Simulation summary

Compound; Case; Theory; Upward displacement of the AlF after 103 fs [Å]; Upward displacement of the AlF after 129.15 fs [Å]
pristine Al(110) after an uptake of 13.3 F atoms nm⁻²; recoil ejection of AlF from the surface, outward-normal kick to the whole AlF group incl. shared ligands, 1 Al-Al, 5 Al-F and 1 F-Al bonds to the surface, Al 2.37 Å below the highest atom, 0.90 nm² cell, 0 K, single trajectory at 12.36 eV recoil; r²SCAN molecular dynamics; 3.56; 4.03